When Rb2P3N3 [Fmmm] is calculated with r2SCAN+D3(BJ) (remark: doubtful: the cell and its end members may not have kept one structure), the energy of mixing ΔE_mix (reference states: RbN3 and RbP3, both in space group I4/mcm) is 134.0 meV per atom.